First-principles data

NiV (Pm-3m, No. 221) by HSE06 hybrid DFT → net magnetic moment μ 1.50 μB per atom
Pd₄ZrV₂Ge₂Si₂ (Immm, No. 71) by TM → near-Fermi-level density of states (DOS, window half-width ≈ 0.4 eV) 0.630 states/eV per atom, spin polarization around the Fermi energy 14.41 %, max. atomic spin moment ms 1.274 μ_B